First-principles data

[r2SCAN+rVV10] β-Si3N4(0001) surface terminated with 6.0 OH nm⁻² and 6.0 NH nm⁻², Mo(CO)6 adsorbed, 1.50 nm² cell (remark: the slab has a lower form): μ_cell(after adsorption) − μ_cell(before adsorption), positive for the positive end outward = 0.14 e Å, ΔE_ZPE of adsorption = 0.02 eV, entropy change on adsorption (harmonic approximation, 250 °C, 1 bar) = -176 J/(mol K)